First-principles data

## 3C-SiC (space group F-43m), Sr on Si's site, charge +2, 2 unpaired electrons, no free-carrier scattering
PBEsol (partly with r²SCAN force constants) + T-matrix and Boltzmann transport results
remark: the same calculation in r2SCAN missed its lab check on dopants that give free carriers; the defect's scattering is probably a little low; leaves out scattering by the defect's spin or reorientation; may not be converged in the phonon mesh; from a small supercell, whose images affect the defect strongly
κ$_{L}$ at room temperature with 1 × 10¹⁷ defects/cm³: 473 W m-1 K-1
lattice thermal conductivity κ$_{L}$ (300 K, 1e18 defects/cm³): 438 W m-1 K-1
phonon thermal conductivity at room temperature and a defect density of 1 × 10¹⁹ cm⁻³: 317 W m-1 K-1
κ$_{ph}$ (T = 300 K, N$_{def}$ = 1 × 10²⁰ cm⁻³): 122 W m-1 K-1

## alpha-Al2O3 (space group R-3c), interstitial H, charge -1, no free-carrier scattering, 1e20 defects/cm³
r²SCAN + T-matrix and Boltzmann transport results
remark: this method missed its lab check on dopants that give free carriers; the defect's scattering is probably a little low
lattice thermal conductivity perpendicular to the c axis at room temperature: 33.4 W m-1 K-1
κ$_{L}$ ∥ c at room temperature: 34.6 W m-1 K-1

## w-aluminum nitride, As-on-Al substitution, defect charge -2, with off-site relaxation of As, no phonon scattering by electrons or holes, mean over crystal directions
r²SCAN + T-matrix and Boltzmann transport results
remark: this method missed its lab check on dopants that give free carriers; the defect's scattering is probably a little low
κ$_{L}$ at room temperature with 1 × 10¹⁷ defects/cm³: 342 W m-1 K-1
lattice thermal conductivity κ$_{L}$ (300 K, 1e18 defects/cm³): 323 W m-1 K-1
phonon thermal conductivity at room temperature and a defect density of 1 × 10¹⁹ cm⁻³: 231 W m-1 K-1
κ$_{ph}$ (T = 300 K, N$_{def}$ = 1 × 10²⁰ cm⁻³): 92.8 W m-1 K-1

## indium gallium zinc oxide (space group R3m, #160), B-on-In substitution, host modeled as ordered, neutral charge state, relaxed off-site geometry similar to B_i + neighboring vacancy, directional avg.
HSE06 (partly with r²SCAN force constants) + T-matrix and Boltzmann transport results
remark: the same calculation in r2SCAN missed its lab check; the real, disordered material conducts heat much less well
κ$_{L}$ at room temperature with 1 × 10¹⁷ defects/cm³: 25.4 W m-1 K-1
lattice thermal conductivity κ$_{L}$ (300 K, 1e18 defects/cm³): 25.2 W m-1 K-1
phonon thermal conductivity at room temperature and a defect density of 1 × 10¹⁹ cm⁻³: 23.6 W m-1 K-1
κ$_{ph}$ (T = 300 K, N$_{def}$ = 1 × 10²⁰ cm⁻³): 16.7 W m-1 K-1
κ$_{L}$ at room temperature with 1 × 10²¹ defects/cm³: 7.50 W m-1 K-1